DFT results

1. ordered W0.5Mo0.5N (P6_3/mmc), S_{N}, 1 out of 16: PET-MAD-S 1.6 (machine-learned potential) substitution energy E_sub 1.92 eV
2. Hf-Au compound HfAu2 (I4/mmm), Al_{Hf}, 1 out of 9: PBEsol substitution energy E_sub 0.66 eV
3. Se (P3_121), Cl_{Se}, biaxial ε_∥ = -2.25% on (0001), doping level 1/27: r2SCAN substitution energy E_sub 0.43 eV
4. LaY2LuO6 (lanthanum yttrium lutetium oxide) (P3m1), Mg_{Lu}, 1 out of 4: r2SCAN substitution energy E_sub 5.16 eV
5. 2H-MoS2 (P63/mmc), Sc substituting for Mo, under +0.75% of biaxial strain in the (0001) plane, 1 in 8: PBE (remark: doubtful: it includes the strain energy of another functional's geometry) substitution energy E_sub 0.88 eV
6. Zr2N (zirconium nitride) (P4_2/mnm), Se_{N}, 1 out of 8: MACE-MPA-0 (machine-learned potential) substitution energy E_sub 3.13 eV
7. InGaZnO4 (indium gallium zinc oxide) (R3m), Cd_{Ga}, 1 out of 4: PBE+D3(BJ) (remark: doubtful: it includes the strain energy of another functional's geometry) substitution energy E_sub 3.61 eV
8. ordered Ge0.75Si0.25 (P2/m), P_{Ge} (next to 3 Ge and 1 Si), 1 out of 24: PET-OMAD-S (machine-learned potential) substitution energy E_sub 0.17 eV
9. Sr2TiNbO6 (strontium titanium niobium oxide) (I4/m), Ca_{Sr}, 1 out of 6: PBEsol substitution energy E_sub 0.35 eV
10. Ge11Si (P1), Sb_{Ge} (site 7 of 11), 1 out of 22: r²SCAN+rVV10 (remark: doubtful: it includes the strain energy of another functional's geometry) substitution energy E_sub 0.79 eV
11. tetragonal NbKO3, N_{O} (6-fold site), 1 out of 24: SevenNet-0 (machine-learned potential) substitution energy E_sub 4.46 eV
12. Sn2PtS4Se2, Sb substituting for Se in a sheet, 1 in 6: PBEsol (remark: doubtful: it includes the strain energy of another functional's geometry) substitution energy E_sub 1.34 eV